Within r²SCAN+rVV10 shifted to the HSE06 gap, OsHCl6 [P-1] is found to have a refractive index n (λ → ∞) of 2.32, a clamped-ion dielectric permittivity ε(∞) of 5.39, a real part of the complex refractive index at 589 nm of 2.88, a long-wavelength birefringence of 0.392, a birefringence value (Δn) at λ = 589 nm of 0.842 and a photon energy hν at the 1 per micron onset of direct absorption of 1.90 eV. Within r2SCAN, Na4MgGe2Se6 [C2] is found to have a single-crystal elastic constant C11 of 63.4 GPa, a single-crystal elastic constant C12 of 15.5 GPa, a single-crystal elastic constant C13 of 17.2 GPa, a single-crystal elastic constant C22 of 62.6 GPa, a single-crystal elastic constant C23 of 14.6 GPa and a single-crystal elastic constant C33 of 51.4 GPa. Within r2SCAN, monoclinic IrMgCa2O6 [P21/c, no. 14] is found to have an absolute local spin moment on Ir including SOC of 1.06 μB and an absolute local spin moment on O including SOC of 0.16 μB. Within r²SCAN+rVV10, Cs6CdBr8 [Fm-3m] is found to have a splitting of the top two valence bands of 0.00 eV. Within r²SCAN+rVV10, trigonal Ga2Mg2Se5 [P-3m1, no. 164] is found to have a splitting of the top two valence bands of 0.00 eV. tetragonal In2CuRh3 [P4/mmm, no. 123] was studied in r2SCAN, where its number of 5p electrons per indium atom in filled states equals 2.0 and its indium 5p band centre (filled states only, Fermi level at zero) equals -3.89 eV. trigonal PbTlSbBr6 [P-31c, no. 163] was studied in r²SCAN+rVV10, where its Bader partial charge averaged over Tl sites equals 0.72 e, its Bader partial charge averaged over Pb sites equals 1.21 e, its Bader partial charge averaged over Sb sites equals 1.44 e and its Bader partial charge averaged over Br sites equals -0.56 e. Within r²SCAN+rVV10, triclinic C13H11BrO5 [P-1, no. 2] is found to have a splitting of the top two valence bands of 0.01 eV.